DFT results

LAK gives Sc3As2S (space group P-3m1, No. 164) a ΔE_f of -1.64 eV/atom.

AM05 gives PtZn2Ag2 (space group Cm, No. 8) (remark: doubtful: it includes the strain energy of another functional's geometry) a ΔE_f of -0.18 eV/atom.